DFT results

We ran r2SCAN on Zn4NiP7 [P1] (near pair) and found that its shortest distance between the two Ni atoms is 2.863 Å.
When Mg10NiRh7Bi2 [I4/mmm] (distant dopant pair) is calculated with r2SCAN, the shortest distance between the two Ni atoms is 5.395 Å.
We ran r2SCAN on Cu4Al7NiO16 [P2/m] (distant dopant pair) (remark: doubtful) and found that its shortest distance between the two Ni atoms is 5.657 Å.
We ran r2SCAN on Nb9Ni2Pt16 [C2/m] (distant dopant pair) and found that its shortest distance between the two Ni atoms is 4.837 Å.